* unsupported 6-cation-layer ZrO2 (110) slab cleaved from the tetragonal P42/nmc phase, bare slab, Miller indices for a 3.6 × 3.6 × 5.2 Å cell: r2SCAN+rVV10 (remark: not checked against measurements; it may have no barrier to the lower form; only metastable) ΔE above the lowest-energy configuration found for the same film 149 meV per cation